Simulation summary

PBE0-D3(BJ) predicts that gaseous [Lu(OtBu)3]2 has a shortest Lu–O bond distance between the central atom and a ligand of 1.995 Å, a longest Lu-O bond length, centre to ligand of 2.197 Å, an IAO partial charge of the central Lu atom of 1.21 e, a q(Lu) of the central atom from Bader analysis of 2.20 e and a through-space distance between the two central atoms of 3.385 Å.